Task: estimate the DFT-r2SCAN result for Cu 2p core electrons in L12 PdCu3 (space group Pm-3m, #221) (reference: copper, in space group 225).
Answer: binding energy from the Fermi level 932.29 eV, binding energy shift -0.41 eV, initial state part of the shift -0.50 eV and screening part of the shift 0.09 eV

Q: What does DFT-HSE06 give for C 1s core electrons in Ta8CN7 (space group Fm-3m, #225)?
A: The binding energy from the Fermi level is 283.50 eV.

Q: What does DFT-r2SCAN give for Si 2p core electrons in θ-dinickel silicide (space group P63/mmc, #194) (reference: silicon, in space group 227)?
A: The binding energy from the Fermi level is 99.56 eV, the binding energy shift is 0.77 eV, the initial state part of the shift is 1.00 eV and the screening part of the shift is -0.23 eV.

Q: What does DFT-HSE06 give for the C 1s core level of Sc3SnC (space group Pm-3m)?
A: The binding energy from the Fermi level is 281.61 eV.

Q: What does DFT-r2SCAN give for Mo 3d core electrons in rhombohedral molybdenum diboride (reference: molybdenum, in space group 229)?
A: The binding energy from the Fermi level is 228.03 eV, the binding energy shift is 0.13 eV, the initial state part of the shift is 0.19 eV and the screening part of the shift is -0.06 eV.

Q: What does DFT-HSE06 give for N 1s core electrons in rock-salt zirconium(III) nitride?
A: The binding energy from the Fermi level is 397.05 eV.

Task: estimate the DFT-r2SCAN result for Al 2p core electrons in RuAl6 (space group Cmcm, #63) (reference: aluminium, in space group 225).
Answer: binding energy from the Fermi level 72.83 eV, binding energy shift 0.13 eV, initial state part of the shift -0.04 eV and screening part of the shift 0.17 eV

Task: estimate the DFT-r2SCAN result for Si 2p core electrons in fluorite-type cobalt disilicide (space group Fm-3m, #225) (reference: silicon, in space group 227).
Answer: binding energy from the Fermi level 99.16 eV, binding energy shift 0.37 eV, initial state part of the shift 0.60 eV and screening part of the shift -0.24 eV

Q: What does DFT-r2SCAN give for Rh 3d core electrons in ScRh3C (space group Pm-3m, #221) (reference: rhodium, in space group 225)?
A: The binding energy from the Fermi level is 307.38 eV, the binding energy shift is 0.18 eV, the initial state part of the shift is -0.12 eV and the screening part of the shift is 0.30 eV.

Q: What does DFT-r2SCAN give for Co 2p core electrons in dicobalt boride (space group I4/mcm, #140) (reference: CoTe2, in space group 164)?
A: The binding energy from the Fermi level is 778.54 eV, the binding energy shift is 0.48 eV, the initial state part of the shift is 0.92 eV and the screening part of the shift is -0.44 eV.

Task: estimate the DFT-r2SCAN result for the Fe 2p core level of Fe11Si5 (space group Pm-3m) (reference: LaFePO, in space group 129).
Answer: binding energy from the Fermi level 707.05 eV, binding energy shift 0.25 eV, initial state part of the shift 0.07 eV and screening part of the shift 0.18 eV

Task: estimate the DFT-r2SCAN result for B 1s core electrons in Ir2B3 (space group P63/mmc, #194) (reference: ZrB2, in space group 191).
Answer: binding energy from the Fermi level 189.18 eV, binding energy shift 1.28 eV, initial state part of the shift 1.51 eV and screening part of the shift -0.24 eV

Task: estimate the DFT-r2SCAN result for Ni 2p core electrons in D1a WNi4 (reference: NiAl, in space group 221).
Answer: binding energy from the Fermi level 852.39 eV, binding energy shift -0.41 eV, initial state part of the shift -0.09 eV and screening part of the shift -0.31 eV

Task: estimate the DFT-r2SCAN result for Ni 2p core electrons in NiPt3 (space group Cmmm, #65) (reference: NiAl, in space group 221).
Answer: binding energy from the Fermi level 851.55 eV, binding energy shift -1.25 eV, initial state part of the shift 0.08 eV and screening part of the shift -1.32 eV

Q: What does DFT-r2SCAN give for Ti 2p core electrons in Ti6O (space group P-31c, #163) (reference: titanium, in space group 194)?
A: The binding energy from the Fermi level is 453.83 eV, the binding energy shift is 0.03 eV, the initial state part of the shift is 0.00 eV and the screening part of the shift is 0.04 eV.

Task: estimate the DFT-r2SCAN result for Al 2p core electrons in beta-Mn3Al9Si (reference: aluminium, in space group 225).
Answer: binding energy from the Fermi level 72.55 eV, binding energy shift -0.15 eV, initial state part of the shift -0.33 eV and screening part of the shift 0.18 eV